Calculated properties

r2SCAN+SOC run on AlAu4Y5 (P4/mmm, no. 123), (110) facet, 10.1 Å thick film finished: computed band gap = 0.00 eV
DFT (LDA) run on RbGeVCl6 (P312, no. 149) (remark: doubtful: it includes the strain energy of another functional's geometry) finished: E_f = -1.56 eV/atom
DFT (r2SCAN) run on DyAsO4 (I4_1/amd, no. 141) finished: computed band gap = 0.69 eV
HSE12s run on Ti2Al (P63/mmc), (10-10) surface, 15.6 Å film finished: computed band gap = 0.00 eV
DFT-PBEsol run on Ga2PtIrBa (P4/nmm, no. 129) finished: lowest optical-branch frequency at the BZ center (negative for an imaginary mode) = 52.89 1/cm
DFT (r2SCAN) run on Mg7Zn2Al2 (C2/m) finished: E_f = -0.01 eV/atom
hybrid DFT (HSE06) run on A15 AuV3, Sc-on-vanadium substitution, 1-in-24 replacement (remark: doubtful: it includes the strain energy of another functional's geometry) finished: substitution energy = 0.02 eV
DFT-PBEsol run on VW4Si10 (Fmmm), neutral W vacancy (site 2 of 2), 45-atom cell finished: density of states within about 0.4 eV of the Fermi energy = 0.253 states/eV per atom
hybrid DFT (HSE06) run on MoNbTa2Se8 (P-6m2, no. 187), neutral Se vacancy (site 2 of 4), 36-atom supercell finished: density of states within about 0.4 eV of the Fermi energy = 0.378 states/eV per atom
DFT (r2SCAN) run on In3Ru (P4_2/mnm, no. 136), (100) facet, 7.0 Å thick film (remark: doubtful) finished: WF = 4.06 eV
DFT-PBEsol run on AlCuCr (P4/nmm, no. 129), Ga-on-Al substitution, 1-in-8 replacement finished: density of states within about 0.4 eV of the Fermi energy = 0.465 states/eV per atom
SevenNet-l3i5 (machine-learned potential) run on AuNiBi2 (P-3m1) finished: E_f = -0.06 eV/atom
HISS run on Zr5CaN6 (C2/m, no. 12), (010) facet, 4.9 Å thick film finished: computed band gap = 0.00 eV
MS0 run on K2RbBr3 (P1, no. 1) finished: computed band gap = 5.04 eV
SOGGA run on Al3Ga4N5P2 (Cm, no. 8), neutral Ga vacancy (site 2 of 4), 28-atom supercell (remark: doubtful: the moment doesn't fit the electron count, so bands are partly filled on this k-mesh) finished: M_tot per cell = 1.882 Bohr magnetons, highest spin moment of any atom = 0.367 Bohr magnetons
BEEF-vdW run on GaZr4Hf2Sb2 (Amm2, no. 38) finished: volume per atom = 21.9 Å³/atom